{"formula": "TcIr3PtBe3", "sg": "P4mm", "xc": "DFT-r2SCAN", "TDDFT reflectance at 58.4 nm [%]": 31.6, "TDDFT reflectance at 30.4 nm [%]": 1.29, "absorption length at 58.4 nm (TDDFT) [nm]": 4.9, "absorption length at 30.4 nm (TDDFT) [nm]": 16.8}
{"formula": "Rh₃Os₄B₄", "sg": "Fmmm, No. 69", "xc": "DFT (LDA)", "TDDFT reflectance at 58.4 nm [%]": 25.3, "TDDFT reflectance at 30.4 nm [%]": 1.87, "absorption length at 58.4 nm (TDDFT) [nm]": 4.9, "absorption length at 30.4 nm (TDDFT) [nm]": 17.3}